{"formula": "(100) tetragonal BPSe4 surface", "sg": "I-4, No. 82", "case": "d_slab = 11.2 Å", "xc": "DFT-r2SCAN", "mean distance to the nearest neighbour [Å]": 2.072, "distance between the film's outermost nuclei [Å]": 11.37, "shortest distance between two atoms [Å]": 1.913}